DFT results

With DFT (r2SCAN), we obtain for a silver-on-zinc substitution in LaPt$_2$Zn$_3$ (space group P6/mmm, no. 191) (1 in 18) (remark: doubtful) a substitution energy of 0.52 eV.

Calculations on a neutral Ar interstitial in ScHfSb (space group P4/nmm) (24-atom cell) with DFT (r2SCAN) yield a density of states within about 0.4 eV of the Fermi level of 0.654 states/eV per atom.

Calculations on a neutral bismuth-on-strontium antisite defect in LiSrBi (space group Pnma, no. 62) (24-atom cell) with MVS yield a computed widest gap near the Fermi level of 0.322 eV and a computed gap between filled and empty levels of 0.000 eV.

Calculations on a neutral As interstitial in Ga6AlAsSb6 (space group R3m) (42-atom cell) with hybrid DFT (HSE06) yield a density of states within about 0.4 eV of the Fermi level of 0.096 states/eV per atom.